First-principles data

## Rh₃Sn (space group Pm3̄m)
r²SCAN results
elastic shear modulus: 72.1 GPa
E: 195 GPa
negative ratio of transverse to axial strain: 0.35
volumetric mass density: 11.8 g cm⁻³
bulk modulus (K): 223 GPa
elastic anisotropy index Aᵁ: 2.2

## MnIn₂Se₃S (space group P1)
r²SCAN+rVV10 results
centroid of the occupied Se 4p PDOS (E_VBM = 0): -2.30 eV
3p-projected electron count per S site in the occupied bands: 4.8
centroid of the occupied S 3p PDOS (E_VBM = 0): -2.65 eV